Calculated properties

- Li2VF6 [P-31m, #162]: DFT (PBEsol) transverse wave speed cT in a polycrystalline solid 3.414 km/s, θD from the mean sound velocity 524.8 K
- Pd2AuCuSn4 [P-31m, #162]: MACE-MPA-0 (machine-learned potential) transverse wave speed cT in a polycrystalline solid 1.506 km/s, θD from the mean sound velocity 182.9 K
- CsBe2I5 [C2]: HSE12+SOC transverse wave speed cT in a polycrystalline solid 1.128 km/s, θD from the mean sound velocity 108.9 K
- V2Pd [Cmcm]: PET-OMAD-S (machine-learned potential) transverse wave speed cT in a polycrystalline solid 2.685 km/s, θD from the mean sound velocity 378.7 K
- Nb [Fd-3m, #227]: r2SCAN meta-GGA transverse wave speed cT in a polycrystalline solid 2.409 km/s, θD from the mean sound velocity 304.7 K [experimental value: Nb (Im-3m): transverse speed of sound 2.1 km/s (polycrystal, 293 K); Nb (bcc, Im-3m): Debye temperature 276 K]
- anticotunnite Li2S: PBEsol+D3(BJ) transverse wave speed cT in a polycrystalline solid 4.036 km/s, θD from the mean sound velocity 560.9 K
- CaCrCoC2 [I-4m2]: r2SCAN meta-GGA transverse wave speed cT in a polycrystalline solid 3.443 km/s, θD from the mean sound velocity 495.4 K
- Cu2Cr3TaS8 [R-3m, #166]: r2SCAN meta-GGA (remark: not the ground state) transverse wave speed cT in a polycrystalline solid 3.029 km/s, θD from the mean sound velocity 387.5 K